DFT results

When Lu3ScS4F4 [I4mm, #107] is calculated with optB88-vdW (remark: doubtful: it includes the strain energy of another functional's geometry), the mixing enthalpy with respect to P4/nmm ScSF and P4/nmm LuSF is 7.839 meV atom⁻¹.